DFT results

D03 Fe₃Ge, under biaxial strain of +2% in the (110) plane, other dimensions fixed / DFT (PBEsol) / mean NN distance 2.456 Å / min. Ge–1NN distance 2.455 Å / distance from Ge to its farthest first-shell neighbor 2.489 Å
LiCuAg₃Zn₄ (Imm2) / HISS / V/N 15 Å^3/atom
LuZrFeGe₂ (C2/m) / rev-vdW-DF2 / density of states within about 0.2 eV of the Fermi energy 0.678 states/eV per atom
MnAu₂Al (Pmmm), lattice fixed to that of MnAu₂Ga / hybrid DFT (HSE06) / density of states within about 0.4 eV of the Fermi energy 0.286 states/eV per atom / highest spin magnetic moment among all atomic sites 4.370 μ_B
AlS (Cmcm), lattice fixed to that of GaS / rev-vdW-DF2 / calculated band gap Eg 1.2 eV
ZrTaC₂ (P3̄m1) / DFT (PBEsol) / V/N 12 Å^3/atom
Zr₂Ni₃Cu₃ (R32) / DFT (r2SCAN) / enthalpy of formation -0.3 eV per atom
CsCuAs (C2/m) / DFT (PBEsol) / B0 23 GPa
Ce₂NiRh₅B₂ (I4/mmm) / PBEsol+SOC / density of states within about 0.2 eV of the Fermi energy 1.698 states/eV per atom / highest spin magnetic moment among all atomic sites 0.346 μ_B / maximum absolute m_orb over all atomic sites 0.417 μ_B
Y₄SiGeTe₂ (Imma), ordered, space group Imma, 62% unlike pairs / optB88-vdW / density of states within about 0.4 eV of the Fermi energy 0.297 states/eV per atom
BaSrCoPb₃ (Fddd) / DFT (PBE) / lattice parameter a 9.793 Å / lattice parameter b 16.80 Å / c-axis lattice parameter 19.92 Å
Pb₂SiGe₂ (Cm) / WC (remark: doubtful: it includes the strain energy of another functional's geometry) / enthalpy of formation 0.3 eV per atom